First-principles data

* CaPd5 (P6/mmm, no. 191), orientation-averaged, single crystal, diffuse surface scattering (p = 0): RPBE + a Boltzmann size-effect model (remark: not checked against measurements; its bulk resistivity comes from a calculation that missed its lab check) thin-film resistivity at 295 K and 5 nm thickness 33.0 μΩ cm, thin-film resistivity at 295 K and 10 nm thickness 27.2 μΩ cm, thin-film resistivity at 295 K and 20 nm thickness 24.2 μΩ cm, thin-film resistivity at 295 K and 50 nm thickness 22.5 μΩ cm
* Li2IrIn (F-43m, no. 216), orientation-averaged, single crystal, diffuse surface scattering (p = 0): r2SCAN with spin–orbit coupling + a Boltzmann size-effect model (remark: not checked against measurements; its bulk resistivity comes from a calculation that missed its lab check) thin-film resistivity at 295 K and 5 nm thickness 20.1 μΩ cm, thin-film resistivity at 295 K and 10 nm thickness 14.8 μΩ cm, thin-film resistivity at 295 K and 20 nm thickness 12.0 μΩ cm, thin-film resistivity at 295 K and 50 nm thickness 10.2 μΩ cm
* Mo (Im-3m, no. 229), orientation-averaged, single crystal, diffuse surface scattering (p = 0): RPBE + a Boltzmann size-effect model thin-film resistivity at 295 K and 5 nm thickness 11.9 μΩ cm, thin-film resistivity at 295 K and 10 nm thickness 8.94 μΩ cm, thin-film resistivity at 295 K and 20 nm thickness 7.36 μΩ cm, thin-film resistivity at 295 K and 50 nm thickness 6.39 μΩ cm
* Ni2Ga3 (P-3m1), (11-20) top surface, current in that plane and perpendicular to [0001], single crystal with fully diffuse surfaces: r2SCAN + a Boltzmann size-effect model (remark: not checked against measurements; its bulk resistivity comes from a calculation that missed its lab check) thin-film resistivity at 295 K and 5 nm thickness 14.6 μΩ cm, thin-film resistivity at 295 K and 10 nm thickness 10.9 μΩ cm, thin-film resistivity at 295 K and 20 nm thickness 8.63 μΩ cm
* CaAg2Ge2 (I4/mmm, no. 139), (110) surface orientation, in-plane transport direction orthogonal to [1-10], no grain boundaries, purely diffuse surface scattering: r2SCAN + a Boltzmann size-effect model (remark: not checked against measurements; its bulk resistivity comes from a calculation that missed its lab check) thin-film resistivity at 295 K and 5 nm thickness 19.8 μΩ cm, thin-film resistivity at 295 K and 10 nm thickness 14.3 μΩ cm, thin-film resistivity at 295 K and 20 nm thickness 11.3 μΩ cm
* PtCu3 (Pm-3m), averaged over orientations, single crystal with fully diffuse surfaces: RPBE + a Boltzmann size-effect model (remark: not checked against measurements; its bulk resistivity comes from a calculation that missed its lab check) thin-film resistivity at 295 K and 5 nm thickness 11.9 μΩ cm, thin-film resistivity at 295 K and 10 nm thickness 8.07 μΩ cm, thin-film resistivity at 295 K and 20 nm thickness 5.90 μΩ cm, thin-film resistivity at 295 K and 50 nm thickness 4.47 μΩ cm
* YCo2B2 (I4/mmm), (001) top surface, current in that plane and perpendicular to [100], single crystal with fully diffuse surfaces: r2SCAN + a Boltzmann size-effect model (remark: not checked against measurements; its bulk resistivity comes from a calculation that missed its lab check) thin-film resistivity at 295 K and 5 nm thickness 36.3 μΩ cm, thin-film resistivity at 295 K and 10 nm thickness 26.0 μΩ cm, thin-film resistivity at 295 K and 20 nm thickness 20.1 μΩ cm
* MnP-type PdSi (Pnma, no. 62), orientation-averaged, single crystal, diffuse surface scattering (p = 0): r2SCAN with spin–orbit coupling + a Boltzmann size-effect model (remark: not checked against measurements; its bulk resistivity comes from a calculation that missed its lab check) thin-film resistivity at 295 K and 5 nm thickness 29.4 μΩ cm, thin-film resistivity at 295 K and 10 nm thickness 22.5 μΩ cm, thin-film resistivity at 295 K and 20 nm thickness 18.8 μΩ cm, thin-film resistivity at 295 K and 50 nm thickness 16.7 μΩ cm
* YAu2Si2 (I4/mmm, no. 139), (110) surface orientation, in-plane transport direction orthogonal to [1-11], no grain boundaries, purely diffuse surface scattering: r2SCAN + a Boltzmann size-effect model (remark: not checked against measurements; its bulk resistivity comes from a calculation that missed its lab check) thin-film resistivity at 295 K and 5 nm thickness 34.2 μΩ cm, thin-film resistivity at 295 K and 10 nm thickness 26.5 μΩ cm, thin-film resistivity at 295 K and 20 nm thickness 22.3 μΩ cm
* tr6-CaSi2, orientation-averaged, single crystal, diffuse surface scattering (p = 0): RPBE + a Boltzmann size-effect model (remark: not checked against measurements; its bulk resistivity comes from a calculation that missed its lab check) thin-film resistivity at 295 K and 5 nm thickness 80.7 μΩ cm, thin-film resistivity at 295 K and 10 nm thickness 56.3 μΩ cm, thin-film resistivity at 295 K and 20 nm thickness 42.9 μΩ cm, thin-film resistivity at 295 K and 50 nm thickness 34.4 μΩ cm
* LaPd (Cmcm), (111) top surface, current along [1-10], single crystal with fully diffuse surfaces: r2SCAN + a Boltzmann size-effect model (remark: not checked against measurements; its bulk resistivity comes from a calculation that missed its lab check) thin-film resistivity at 295 K and 5 nm thickness 48.2 μΩ cm, thin-film resistivity at 295 K and 10 nm thickness 38.6 μΩ cm, thin-film resistivity at 295 K and 20 nm thickness 33.8 μΩ cm
* rock-salt TaC, orientation-averaged, single crystal, diffuse surface scattering (p = 0): r2SCAN with spin–orbit coupling + a Boltzmann size-effect model (remark: not checked against measurements; its bulk resistivity comes from a calculation that missed its lab check; the phonons aren't converged) thin-film resistivity at 295 K and 5 nm thickness 29.0 μΩ cm, thin-film resistivity at 295 K and 10 nm thickness 25.4 μΩ cm, thin-film resistivity at 295 K and 20 nm thickness 23.7 μΩ cm, thin-film resistivity at 295 K and 50 nm thickness 22.7 μΩ cm
* cubic NbC, (110) surface orientation, [1-10] transport direction, no grain boundaries, purely diffuse surface scattering: r2SCAN + a Boltzmann size-effect model (remark: not checked against measurements; its bulk resistivity comes from a calculation that missed its lab check) thin-film resistivity at 295 K and 5 nm thickness 34.0 μΩ cm, thin-film resistivity at 295 K and 10 nm thickness 28.8 μΩ cm, thin-film resistivity at 295 K and 20 nm thickness 26.5 μΩ cm
* hcp Re (P6_3/mmc, no. 194), (0001) surface orientation, in-plane transport direction orthogonal to [11-20], no grain boundaries, purely diffuse surface scattering: PBEsol + a Boltzmann size-effect model (remark: the lattice has imaginary phonons at 295 K in one or more functionals) thin-film resistivity at 295 K and 5 nm thickness 23.0 μΩ cm, thin-film resistivity at 295 K and 10 nm thickness 18.4 μΩ cm, thin-film resistivity at 295 K and 20 nm thickness 16.1 μΩ cm
* NbRh3 (P63/mmc), (10-11) top surface, current along [-12-10], single crystal with fully diffuse surfaces: r2SCAN + a Boltzmann size-effect model (remark: not checked against measurements; its bulk resistivity comes from a calculation that missed its lab check) thin-film resistivity at 295 K and 5 nm thickness 20.6 μΩ cm, thin-film resistivity at 295 K and 10 nm thickness 16.0 μΩ cm, thin-film resistivity at 295 K and 20 nm thickness 13.5 μΩ cm
* body-centered cubic Nb, orientation-averaged, single crystal, diffuse surface scattering (p = 0): r2SCAN with spin–orbit coupling + a Boltzmann size-effect model (remark: the phonons aren't converged) thin-film resistivity at 295 K and 5 nm thickness 23.5 μΩ cm, thin-film resistivity at 295 K and 10 nm thickness 21.4 μΩ cm, thin-film resistivity at 295 K and 20 nm thickness 20.4 μΩ cm, thin-film resistivity at 295 K and 50 nm thickness 19.9 μΩ cm
* rock-salt TiC, orientation-averaged, single crystal, diffuse surface scattering (p = 0): RPBE + a Boltzmann size-effect model (remark: not checked against measurements; its bulk resistivity comes from a calculation that missed its lab check) thin-film resistivity at 295 K and 5 nm thickness 35.8 μΩ cm, thin-film resistivity at 295 K and 10 nm thickness 25.4 μΩ cm, thin-film resistivity at 295 K and 20 nm thickness 19.6 μΩ cm, thin-film resistivity at 295 K and 50 nm thickness 15.9 μΩ cm
* Ag2ScAl (Fm-3m, no. 225), (110) surface orientation, in-plane transport direction orthogonal to [1-10], no grain boundaries, purely diffuse surface scattering: r2SCAN + a Boltzmann size-effect model (remark: not checked against measurements; its bulk resistivity comes from a calculation that missed its lab check) thin-film resistivity at 295 K and 5 nm thickness 25.1 μΩ cm, thin-film resistivity at 295 K and 10 nm thickness 21.4 μΩ cm, thin-film resistivity at 295 K and 20 nm thickness 19.4 μΩ cm
* full-Heusler LiIrGa2, (001) surface orientation, in-plane transport direction orthogonal to [110], no grain boundaries, purely diffuse surface scattering: r2SCAN + a Boltzmann size-effect model (remark: not checked against measurements; its bulk resistivity comes from a calculation that missed its lab check) thin-film resistivity at 295 K and 5 nm thickness 27.0 μΩ cm, thin-film resistivity at 295 K and 10 nm thickness 22.2 μΩ cm, thin-film resistivity at 295 K and 20 nm thickness 19.7 μΩ cm
* Li2AgSn (F-43m), averaged over orientations, single crystal with fully diffuse surfaces: PBEsol + a Boltzmann size-effect model (remark: not checked against measurements; its bulk resistivity comes from a calculation that missed its lab check) thin-film resistivity at 295 K and 5 nm thickness 19.3 μΩ cm, thin-film resistivity at 295 K and 10 nm thickness 14.1 μΩ cm, thin-film resistivity at 295 K and 20 nm thickness 11.2 μΩ cm, thin-film resistivity at 295 K and 50 nm thickness 9.47 μΩ cm
* CaCu2Si2 (I4/mmm, no. 139), (001) surface orientation, in-plane transport direction orthogonal to [100], no grain boundaries, purely diffuse surface scattering: r2SCAN + a Boltzmann size-effect model (remark: not checked against measurements; its bulk resistivity comes from a calculation that missed its lab check) thin-film resistivity at 295 K and 5 nm thickness 19.4 μΩ cm, thin-film resistivity at 295 K and 10 nm thickness 15.1 μΩ cm, thin-film resistivity at 295 K and 20 nm thickness 12.4 μΩ cm
* γ-TiCu (P4/nmm), (110) top surface, current along [1-10], single crystal with fully diffuse surfaces: r2SCAN + a Boltzmann size-effect model (remark: not checked against measurements; its bulk resistivity comes from a calculation that missed its lab check) thin-film resistivity at 295 K and 5 nm thickness 23.9 μΩ cm, thin-film resistivity at 295 K and 10 nm thickness 20.2 μΩ cm, thin-film resistivity at 295 K and 20 nm thickness 18.1 μΩ cm
* Al2CuMg (Cmcm, no. 63), (111) surface orientation, in-plane transport direction orthogonal to [1-10], no grain boundaries, purely diffuse surface scattering: r2SCAN + a Boltzmann size-effect model (remark: not checked against measurements; its bulk resistivity comes from a calculation that missed its lab check) thin-film resistivity at 295 K and 5 nm thickness 18.0 μΩ cm, thin-film resistivity at 295 K and 10 nm thickness 11.9 μΩ cm, thin-film resistivity at 295 K and 20 nm thickness 8.61 μΩ cm
* Ti2InC (P63/mmc), (0001) top surface, current along [11-20], single crystal with fully diffuse surfaces: r2SCAN + a Boltzmann size-effect model (remark: not checked against measurements; its bulk resistivity comes from a calculation that missed its lab check) thin-film resistivity at 295 K and 5 nm thickness 13.5 μΩ cm, thin-film resistivity at 295 K and 10 nm thickness 11.2 μΩ cm, thin-film resistivity at 295 K and 20 nm thickness 9.81 μΩ cm